Simulation summary

formula, symmetry, system, method, remark, result
zinc-blende HfC, F-43m, "(110) surface, 3.6 Å film", DFT-PBE, -, mean distance to the nearest neighbour 2.064 Å; distance between the film's outermost nuclei 1.591 Å; shortest distance between two atoms 2.064 Å
ordered Sn₀.₅Ge₀.₅SSe, "Cm, #8", "2D slab, thickness 1 layer", revPBE+D3(BJ), -, hole mass (harmonic mean over directions) 0.321 m_e
ordered Hf₀.₅Zr₀.₅SiO₄, "I4̄m2, #119", "neutral V(Si) defect (site 1 of 2), 36 atoms/cell", DFT-PBEsol, -, net spin moment of the cell 4 μB; largest spin moment on one atom 0.786 μB
Ta₃VO₁₀, "Amm2, #38", "neutral Vac(O) defect (site 5 of 6), 28 atoms/cell", DFT-PBE, doubtful, largest spin moment on one atom 0.704 μB
Ru5Pt3, Pmm2, "neutral Ru vacancy (site 4 of 5), 32-atom cell, Pt-rich", DFT-r2SCAN, doubtful: it includes the strain energy of another functional's geometry, defect formation energy 1.82 eV
Hf3Co2Si3, Cmcm, -, DFT-PBEsol, -, volume 14.8 Å³/atom
MnS (manganous sulfide), "Fm3̄m, #225", "(001) slab, t_film = 14.9 Å", DFT-PBE, not the ground state, net moment 2.11 μB/atom
TiVSi4, Amm2, "(010) surface, 5.1 Å film", WC, -, calculated band gap 0.00 eV
ordered InSe₀.₅S₀.₅, "Cm, #8", "2D slab, thickness 1 layer", PBE+D3(BJ), -, mean distance to the nearest neighbour 2.578 Å; height between the outermost atoms 5.484 Å; lattice constant a 3.953 Å; lattice constant b 20.49 Å
AlTaO₄ (aluminum orthotantalate), "I4₁md, #109", "(110) slab, t_film = 6.9 Å", DFT-PBEsol, -, electron affinity 4.61 eV
NbWMo2, Cmm2, "(010) surface, 6.8 Å film", PET-MAD-S 1.6 (machine-learned potential), -, surface energy 2.92 J/m2
W5Ge2Si8, C2/m, -, SevenNet-0 (machine-learned potential), -, bulk modulus 200 GPa